Q: What does ωB97M-V//r²SCAN+rVV10 give for the reaction Mo(CO)6 → Mo(CO)5* + CO on bare amorphous HfO2 (1.19 nm² cell) (remark: r2SCAN+rVV10 missed its lab check on barriers; one patch of a glass that a learned potential made)?
A: The activation barrier (from the adsorbed state) is 1.02 eV and the transition-state energy (relative to the separated reactants) is -0.19 eV.

Q: What does rev-vdW-DF2//r²SCAN+rVV10 give for the reaction Mo(CO)6 → Mo(CO)5* + CO* at a full inhibitor layer of butylphosphonic acid (bound by BuPO3H2 → PC4H10O3* + ½ H2; 5.6 per nm²), less one molecule per cell, on TiN (100), bare (1.78 nm² cell) (remark: not checked against measurements; a surface atom is drawn up, over an unknown barrier; from a constrained structure, not a true saddle; its electronic state is in doubt)?
A: The activation barrier (from the adsorbed state) is 6.30 eV.